Computed values

According to r2SCAN+rVV10, I4/mmm TiAl3(001)/P-4m2 AlInAs2(001) [zincblende (100)] (remark: this method failed a lab check: work of separation) has a work of separation of 1.76 J m⁻².
At the r2SCAN+rVV10 level, P6322 Ni3N(0001)/P63/mmc Ru(0001) shows a work of separation of 5.35 J m⁻², a shortest film–substrate distance of 2.55 angstrom and a work function of the film minus that of the substrate of 0.0435 eV.
According to r2SCAN+rVV10, Im-3m Li(100)/Fd-3m HfW2(100) has a work of separation of 2.54 J m⁻², a shortest film–substrate distance of 2.76 angstrom and a work function of the film minus that of the substrate of -1.07 eV.
According to r2SCAN+rVV10, P42/nmc HfO2(101)/F-43m InSb(110) has a work of separation of 0.520 J m⁻², a shortest film–substrate distance of 2.27 angstrom and an interface dipole (ID) of -0.255 eV.